ωB97M-V//ωB97X-D3(BJ) run on the gas-phase dissociation BF3(SMe2)⁺ (in loosely held pieces) → BF2(SMe2)⁺ + F (remark: not checked against measurements) finished: dissociation energy at 0 K = 3.56 eV
LAK on r2SCAN geometries run on non-crystalline In–Ga–Zn oxide with [In]:[Ga]:[Zn] = 2:1:3, Zn atom (bonded to 5 O; to 4 O without the defect; 3.70 Å from the defect) at an O vacancy (charge 0; the missing O was bonded to 1 In and 2 Zn; nearest metals In at 1.2 Å, Zn at 2.3 Å, Zn at 2.4 Å, In at 3.0 Å and Zn at 3.1 Å) (remark: such values missed their lab check; a learned potential made the glass; includes a lasting rearrangement of the glass; the sign means little, as η is near 1) finished: ⁶⁷Zn quadrupolar coupling constant C_Q = -26.0 MHz
rev-vdW-DF2 run on SiFN(CH3)2 on tetragonal WSi2(112) with Si termination (remark: this method missed its lab check) finished: formation energy relative to CH4(g), NH3(g), SiH4(g), HF(g) and H2(g) = -0.76 eV
HSE06 on r2SCAN geometries run on amorphous phase of InGaZnO4 (270 K/ps quench), In atom (bonded to 4 O; 3.15 Å from the defect) at an O vacancy holding one H (charge -1; as H on metal; the missing O was bonded to 2 In, 1 Ga and 1 Zn; nearest metals In at 1.9 Å, Ga at 1.9 Å, Zn at 2.0 Å, In at 2.7 Å and Ga at 3.6 Å) (remark: such values missed their lab check, which had only other elements; a learned potential made the glass; it may ionize in a larger cell; metals trap two of the electrons, and in HSE06 such forms are almost never as stable as charge +1) finished: ¹¹⁵In C_Q = 128 MHz
transition-state theory on rev-vdW-DF2//r2SCAN+rVV10 run on amorphous HfO2 with 6.7 OH/nm², (cyclopentadienyl)tris(dimethylamido)hafnium adsorbed on a full inhibitor layer of isopropanol (bound by iPrOH + OH* → C3H7O* + H2O; 5.0 per nm²), less one molecule per cell,, 1.19 nm² slab cell, gas phase at 10 Pa (remark: not checked against measurements; one patch of a glass that a learned potential made; with estimated vibrations) finished: log10 θ_eq of the intact molecule at 250 °C, neglecting reactions = -10.1
scalar-relativistic ωB97M-V run on C–Sb pair (neutral atoms, isolated), state: lowest found, energy reference: free atoms (remark: not checked against measurements) finished: energy relative to the separated atoms at R = 1.1 Å = 34.52 eV, energy relative to the separated atoms at R = 1.2 Å = 20.44 eV, energy relative to the separated atoms at R = 1.3 Å = 10.98 eV, energy relative to the separated atoms at R = 1.4 Å = 4.805 eV, energy relative to the separated atoms at R = 1.5 Å = 0.936 eV, energy relative to the separated atoms at R = 1.6 Å = -1.339 eV
PBEsol + non-self-consistent spin-orbit coupling on rescaled r2SCAN geometries run on Nb (#229), freestanding (110) thin film (t = 0.23 nm), conduction along [001] at 300 K, thickness of 1 atomic plane (remark: not checked against measurements) finished: G_ball/W = 8.17 G₀/nm, Sharvin conductance per unit cross section G_Sh/A = 2.72 ×10¹⁵ S/m², per-area ballistic conductance ratio (G/A)/(G/A)_bulk = 1.38, electrical conductivity normalized to the bulk value for the same constant relaxation time = 1.46
ωB97M(2)//PBE0-D3(BJ) run on gas-phase reaction GaCl2(NiPr2) → GaCl2 + NiPr2 (remark: not checked against measurements) finished: bond dissociation energy at 298 K (as an enthalpy) = 317.8 kJ/mol